Within PBE0@PBE, a neutral Se monovacancy (VSe) (next to 2 Bi and 4 Sb) in a sheet of BiSb$_{3}$Se$_{2}$Te$_{4}$ (periodic cell with 20 atoms) is found to have a theoretical gap between the highest occupied and lowest unoccupied levels of 1.004 eV. Bi2SSeTe [R3m] was studied in PET-OMat-S+D3(BJ) (machine-learned potential), where its incompressibility equals 35 GPa. A Pb-for-Ga substitution (PbGa) in chalcopyrite copper gallium diselenide [I-42d] (sublattice concentration 1/8) was studied in DFT (PBE) (remark: doubtful: it includes the strain energy of another functional's geometry), where its ΔE$_{sub}$ equals 1.3 eV. The (111) facet of palladium (Pd) (t$_{film}$ = 9.0 Å) was studied in PBEsol+SOC, where its mean density of states in a window of roughly ±0.2 eV centred on E$_{F}$ equals 2.103 states/eV per atom. Within DFT-LDA, a free-standing 2D crystal of ordered Sn$_{0.5}$Ge$_{0.5}$Se [P2$_{1}$/m] (1L) is found to have a VBM depth below vacuum of 5.0 eV. A (001) thin film of tin dioxide (SnO$_{2}$) (about 8 Å thick, with hafnium in place of the outermost tin) was studied in r2SCAN meta-GGA, where its conduction band minimum below the vacuum level equals 3.1 eV. A sheet of HfSSe [P3m1] (1 layer) was studied in PBE+D3(BJ), where its conduction band minimum below the vacuum level equals 5.0 eV. Within DFT (PBEsol), the (11-20) facet of AuCuPdSn$_{2}$ [P3m1] (t$_{film}$ = 8.9 Å) is found to have an E$_{vac}$ − E$_{F}$ of 4.6 eV. Within r2SCAN meta-GGA, the (100) facet of Ge$_{3}$NiPt$_{2}$Ti$_{3}$ [I-4m2] (t$_{film}$ = 8.3 Å) (remark: doubtful: it includes the strain energy of another functional's geometry) is found to have a surface formation energy of 2.1 J/m2. A sheet of YLuCl6 [C2] (1 layer) was studied in PBE+D3(BJ), where its theoretical E$_{g}$^dir equals 5.077 eV. The (010) facet of HfO$_{4}$V [Pc] (t$_{film}$ = 4.9 Å) was studied in PW91, where its conduction band minimum below the vacuum level equals 4.9 eV. Sn2Pb3Ge5 [R3m] was studied in DFT-LDA, where its mean density of states in a window of roughly ±0.4 eV centred on E$_{F}$ equals 0.091 states/eV per atom. Within r2SCAN meta-GGA, the (11-20) facet of FeMnNi [P3m1] (t$_{film}$ = 6.1 Å) (remark: doubtful) is found to have an E$_{vac}$ − E$_{F}$ of 4.5 eV. Within DFT-LDA, the (11-20) surface of Mg4SSe3 [P-6m2] (8.9 Å film) is found to have a VBM depth below vacuum of 5.7 eV. As$_{2}$Ga$_{3}$In$_{2}$N$_{3}$ [C2] was studied in DFT (PBEsol) (remark: doubtful), where its polycrystalline shear modulus in the Voigt-Reuss-Hill approximation equals 53.02 GPa, its Hill-averaged Young's modulus equals 136.8 GPa, its Hill-averaged Poisson ratio equals 0.290, its estimated Vickers hardness (empirical correlation) equals 8.006 GPa, its longitudinal wave velocity of the polycrystalline aggregate equals 5.372 km/s and its S-wave velocity of the polycrystalline material equals 2.920 km/s. Sn substituting for Ga in GaAl3P3As [Pmm2] (1 in 4) was studied in DFT (PBE), where its ΔE$_{sub}$ equals 1.7 eV. Within DFT (PBE), Al$_{3}$C$_{6}$Hf$_{2}$Nb [C2] is found to have a mean density of states in a window of roughly ±0.4 eV centred on E$_{F}$ of 0.411 states/eV per atom and a ΔE$_{mix}$ vs. C2/m Hf$_{5}$NbC$_{6}$ and C2/m Al$_{5}$NbC$_{6}$ of 108.1 meV atom⁻¹. The (10-10) facet of titanium (Ti) [P6/mmm] (t$_{film}$ = 9.0 Å) was studied in DFT-LDA, where its mean density of states in a window of roughly ±0.2 eV centred on E$_{F}$ equals 1.396 states/eV per atom. Within vdW-DF, Cd substituting for Zn in Ta2ZnS4 [P-3m1] (1 in 4) (remark: doubtful: it includes the strain energy of another functional's geometry) is found to have a ΔE$_{sub}$ of 0.6 eV. AlIn [P4/mmm] was studied in SCAN, where its ρλ along the c-axis equals 5.346 10⁻¹⁶ Ω m². The (110) facet of germanium (Ge) [Ia-3] (5.0 Å film with H-terminated surfaces) was studied in DFT (PBE), where its surface energy referenced to the bulk and molecular H$_{2}$ equals 0.352 J/m2. Within PET-MAD-S 1.6 (machine-learned potential), a Si-for-Sb substitution (SiSb) in AsGa$_{3}$PSb [P3m1] (sublattice concentration 1/4) is found to have a ΔE$_{sub}$ of 0.4 eV. Within HSE06@PBE, Bi$_{4}$ClO$_{4}$P [C2/m] is found to have a theoretical E$_{g}$^dir of 0.986 eV. BaCo2As2 [I4/mmm] was studied in DFT (PBEsol), where its mean density of states in a window of roughly ±0.2 eV centred on E$_{F}$ equals 0.937 states/eV per atom, its largest atomic spin magnetic moment equals 0.032 μ_B and its spin polarization near the Fermi level equals 11.94 %. The (110) facet of half-Heusler FeSbTa (t$_{film}$ = 18.9 Å) was studied in r2SCAN meta-GGA (remark: doubtful), where its E$_{vac}$ − E$_{F}$ equals 4.1 eV. Within RPBE, the (100) surface of SnP [I4mm] (11.5 Å film) is found to have an E$_{vac}$ − E$_{F}$ of 4.7 eV. Within r2SCAN+rVV10, a neutral Si-on-Ge antisite in zinc-blende SiGe [F-43m] (54-atom cell, Ge-rich) (remark: doubtful: it includes the strain energy of another functional's geometry) is found to have an energy of formation of -0.1 eV. Within DFT (PBE), AgLiO [P-42m] is found to have a lattice parameter a of 4.480 Å and a c of 8.972 Å. Within MACE-MPA-0 (machine-learned potential), the (10-10) facet of wurtzite mercury telluride (t$_{film}$ = 12.0 Å) is found to have a surface formation energy of 0.1 J/m2. The (100) facet of Hf$_{3}$N$_{4}$Nb [C2/m] (t$_{film}$ = 10.4 Å) was studied in PET-OMAD-S (machine-learned potential), where its surface formation energy equals 2.4 J/m2. Within DFT (PBEsol), the (11-20) surface of MoP [P-6m2] (14.6 Å film) is found to have a mean density of states in a window of roughly ±0.2 eV centred on E$_{F}$ of 0.709 states/eV per atom. Within DFT (PBEsol), the (100) facet of CoCuNi [I4mm] (t$_{film}$ = 6.2 Å) is found to have a net spin moment of 0.8 μB/atom.